DFT results

orthorhombic In$_3$GaPSb$_3$ (space group Pmm2) (biaxially strained by +0.75% in the (001) plane) was studied in PBEsol+D3, where its volume per atom equals 31 A^3/atom. hexagonal Re$_3$Bi$_2$S$_3$ (space group P-62m) was studied in DFT-PBEsol, where its electronic density of states near the Fermi level (within about 0.2 eV) equals 0.865 states/eV per atom. trigonal NbSSe (space group P-3m1) was studied in r2SCAN+rVV10, where its electronic density of states near the Fermi level (within about 0.2 eV) equals 0.852 states/eV per atom. Within DFT-PBEsol, HfTiO4 (space group C2/m) (+2.4% biaxial strain in the (001) plane, other dimensions held) is found to have an avg. NN distance r$_{NN}$ of 1.986 Å, a minimum distance from Hf to its nearest neighbors of 2.055 Å and a d$_{max}$ from Hf to its first coordination shell of 2.161 Å.